DFT results

r²SCAN+rVV10 run on amorphous As2Se3, reaction Se-Se + H2O → Se-OH + H-Se of one molecule with one Se-Se bond, at one 2.36 Å bond picked as typical, with the attacked Se bonded to 1 Se and 1 As, and the leaving Se to 1 Se and 1 As at an angle of 108° to the bond, before the molecule comes (remark: a learned potential made the glass) finished: Bader charge of the attacked Se = -0.18 e, Bader charge of the leaving Se = -0.14 e